DFT results

At the the study of doping limits (r2SCAN+rVV10, against HSE06's band edges) level, ZnCd4S5 in I-4m2 shows a n-type doping limit below the conduction-band bottom of -0.58 eV and a p-type doping limit above the valence-band top of -0.06 eV.
At the the study of doping limits (r2SCAN, against HSE06's band edges) level, kesterite copper zinc silicon selenide shows a n-type doping limit below the conduction-band bottom of 1.09 eV and a p-type doping limit above the valence-band top of 0.20 eV.
According to the study of doping limits (r2SCAN, against HSE06's band edges), AcBiOTe2 in P4/nmm has a n-type doping limit below the conduction-band bottom of -0.24 eV and a p-type doping limit above the valence-band top of 0.33 eV.
At the the study of doping limits (r2SCAN, against HSE06's band edges) level, Al2Te3 in Cc shows a n-type doping limit below the conduction-band bottom of 0.49 eV, a p-type doping limit above the valence-band top of -0.17 eV and a higher doping limit of 0.49 eV.
According to the study of doping limits (r2SCAN+rVV10, against HSE06's band edges), AlInCu2S4 in I-4 has a n-type doping limit below the conduction-band bottom of 0.51 eV, a p-type doping limit above the valence-band top of -0.11 eV and a higher doping limit of 0.51 eV.
According to the study of doping limits (r2SCAN+rVV10, against HSE06's band edges), Ca3SiBr2 in Immm has a n-type doping limit below the conduction-band bottom of -0.436 eV and a p-type doping limit above the valence-band top of -0.26 eV.
At the the study of doping limits (r2SCAN, against HSE06's band edges) level, LBGO (LaGeBO5) in P31 shows a n-type doping limit below the conduction-band bottom of 1.91 eV and a p-type doping limit above the valence-band top of 1.38 eV.
At the the study of doping limits (r2SCAN, against HSE06's band edges) level, ZnAg2SiS4 in Pc shows a n-type doping limit below the conduction-band bottom of 1.17 eV and a p-type doping limit above the valence-band top of 0.30 eV.
According to the study of doping limits (r2SCAN+rVV10, against HSE06's band edges), SnAg2K2Te4 in Fmm2 has a n-type doping limit below the conduction-band bottom of 0.40 eV and a p-type doping limit above the valence-band top of 0.16 eV.
At the the study of doping limits (r2SCAN, against HSE06's band edges) level, AlHg2CuS4 in I-4 shows a n-type doping limit below the conduction-band bottom of 0.11 eV and a p-type doping limit above the valence-band top of 0.33 eV.
At the the study of doping limits (r2SCAN, against HSE06's band edges) level, Cd4GeS6 in Cc shows a n-type doping limit below the conduction-band bottom of -0.09 eV, a p-type doping limit above the valence-band top of 0.82 eV and a lower doping limit of -0.09 eV.
At the the study of doping limits (r2SCAN, against HSE06's band edges) level, GaGeO3 in P-31m shows a n-type doping limit below the conduction-band bottom of 0.68 eV and a p-type doping limit above the valence-band top of 2.26 eV.
At the the study of doping limits (r2SCAN+rVV10, against HSE06's band edges) level, chalcopyrite CdSnAs2 in I-42d shows a n-type doping limit below the conduction-band bottom of -0.80 eV and a p-type doping limit above the valence-band top of -0.11 eV.
According to the study of doping limits (r2SCAN, against HSE06's band edges), InY3O6 in R-3 has a n-type doping limit below the conduction-band bottom of 0.86 eV and a p-type doping limit above the valence-band top of 0.68 eV.
At the the study of doping limits (r2SCAN, against HSE06's band edges) level, Cd4HgTe5 in R3m shows a n-type doping limit below the conduction-band bottom of -0.30 eV and a p-type doping limit above the valence-band top of -0.19 eV.
According to the study of doping limits (r2SCAN+rVV10, against HSE06's band edges), SnB2O3F2 in P31m has a n-type doping limit below the conduction-band bottom of 2.34 eV, a p-type doping limit above the valence-band top of 1.07 eV and a lower doping limit of 1.07 eV.
According to the study of doping limits (r2SCAN+rVV10, against HSE06's band edges), In2Mg2Te5 in P-3m1 has a n-type doping limit below the conduction-band bottom of 0.23 eV, a p-type doping limit above the valence-band top of 0.45 eV and a lower doping limit of 0.23 eV.
At the the study of doping limits (r2SCAN, against HSE06's band edges) level, chalcopyrite silver aluminium diselenide shows a n-type doping limit below the conduction-band bottom of 0.80 eV, a p-type doping limit above the valence-band top of -0.15 eV and a lower doping limit of -0.15 eV.
According to the study of doping limits (r2SCAN, against HSE06's band edges), AlYSe3 in P21/c has a n-type doping limit below the conduction-band bottom of 0.19 eV.